DFT results

La2BeO4 (space group P2_1/c) | r²SCAN | incompressibility 125 GPa
Tl2Pb3O4 (space group C2/c) | r²SCAN | incompressibility 16 GPa
half-Heusler TiNiGe | GGA-PBEsol | incompressibility 161 GPa
ScBeB2 (space group Cmcm) | r²SCAN | incompressibility 176 GPa